| Crystal | Symmetry | System | Functional | Remark | Highest-frequency Γ mode without LO–TO splitting [cm⁻¹] | expt. |
|---|---|---|---|---|---|---|
| Sr2Pd3In | R-3m | - | HSEsol | without LO-TO splitting | 210 | - |
| tetragonal CdPtW | P4/nmm, No. 129 | +3% equibiaxial strain in (001) | DFT-HSE06 | without LO-TO splitting | 210 | - |
| Nb3CuAu2Zn6 | Cmmm | - | CHGNet 0.3.0 (machine-learned potential) | without LO-TO splitting | 184 | - |
| monoclinic Cd₂Si₂AsP₃ | C2, No. 5 | at the lattice parameters of Cd₂Ge₂AsP₃ | PET-MAD-S 1.6 (machine-learned potential) | without LO-TO splitting | 428 | - |
| RbCl2F | P4/mmm | +0.5% uniaxial strain along [100] | BEEF-vdW | without LO-TO splitting | 422 | - |
| tetragonal CoAg₄ | I4/m, No. 87 | - | SevenNet-l3i5 (machine-learned potential) | without LO-TO splitting | 186 | - |
| white tin (Sn) | - | - | DFT (LDA) | without LO-TO splitting | 136 | highest zone-centre phonon = 126.6 cm⁻¹ (β-Sn, Γ5 mode, zero-pressure value of fit to pressure data, Raman spectroscopy) |
| chalcopyrite ZnSiN₂ | - | at 3 GPa | DFT-PBEsol | without LO-TO splitting | 899 | - |
| rhombohedral SnPbSSe | R3m, No. 160 | +1.6% axial strain in the [1-100] direction | DFT-PBEsol | doubtful: the cells may differ in a second way, such as a distortion that only some of them made, so their differences needn't come from the stated change; without LO-TO splitting | 223 | - |
| hexagonal CuKTe | P6₃/mmc, No. 194 | - | DFT-r2SCAN | without LO-TO splitting | 180 | - |
| HgZn2Te3 | Imm2 | - | DFT-HSE06 | without LO-TO splitting | 177 | - |
| orthorhombic Pb₃SeTe₂ | Immm, No. 71 | - | rev-vdW-DF2 | without LO-TO splitting | 112 | - |
| Zr2TiRh9 | P-3m1 | - | DFT-r2SCAN | without LO-TO splitting | 238 | - |
| cubic InZnCuTi | F-43m, No. 216 | - | DFT-PBEsol | without LO-TO splitting | 209 | - |
| Ba2LiAuAs2 | P-6m2 | +2% biaxial strain in the (10-10) plane | PET-OMat-S (machine-learned potential) | without LO-TO splitting | 330 | - |
| tetragonal CuAgInPd | P4mm, No. 99 | - | DFT-PBEsol | without LO-TO splitting | 176 | - |
| tetragonal SnAg₂MgTe₄ | I-42m, No. 121 | - | DFT-r2SCAN | without LO-TO splitting | 248 | - |
| Ca2Au2PSb | P3m1 | at 2 GPa | DFT-r2SCAN | without LO-TO splitting | 215 | - |
| tetragonal SnBeLi₂Te₄ | I-4, No. 82 | - | MACE-MPA-0 (machine-learned potential) | without LO-TO splitting | 445 | - |
| rhombohedral GaB₃N₃As | R3m, No. 160 | at the lattice parameters of AlB₃N₃As | DFT-PBEsol | without LO-TO splitting | 1163 | - |
| tetragonal NbGe₂ | I4/mmm, No. 139 | - | rev-vdW-DF2 | without LO-TO splitting | 214 | - |
| rhombohedral InLaS₂ | R-3m, No. 166 | - | DFT-PBEsol | without LO-TO splitting | 234 | - |
| monoclinic AgY₂NaSe₄ | P2/m, No. 10 | [010] axis strained by -3%, remaining dimensions unchanged | DFT-PBEsol | without LO-TO splitting | 226 | - |
| D022 VAl3 | I4/mmm | -0.8% uniaxial strain along [100] | DFT-HSE06 | without LO-TO splitting | 404 | - |